Computed values

crystal  symmetry  method  net magnetization [Bohr magnetons per atom]
CsFe2OCl5  P4/mmm  r²SCAN+U+rVV10  0.00
Ta<sub>2</sub>Ni<sub>3</sub>Si  P6<sub>3</sub>/mmc, no. 194  GGA-PBEsol  0.00
SrGe<sub>2</sub>  Imma, no. 74  r²SCAN  0.00
FeVO3(OH)  P21/c  r²SCAN+U  0.00